When La6SbBi2As3 [C2, monoclinic] is calculated with PET-OMAD-S (machine-learned potential), the E_f is -1.1 eV per atom.
When a neutral Pb vacancy defect (site 2 of 7) in Pb7S5SeTe [Imm2, orthorhombic] (28-atom supercell, elemental reference states) is calculated with SOGGA (remark: doubtful: it includes the strain energy of another functional's geometry), the E_form is 2.2 eV.
When the (100) surface of Rb2CdF2Cl2 [I4/mmm] (6.9 Å film) is calculated with PET-MAD-S 1.6 (machine-learned potential), the surface energy per unit area is 0.4 J/m².
We ran HISS on a (110) film of MoNi2Zn (~7 Å thick, outermost Mo replaced by Ti) and found that its calculated E_g is 0.0 eV.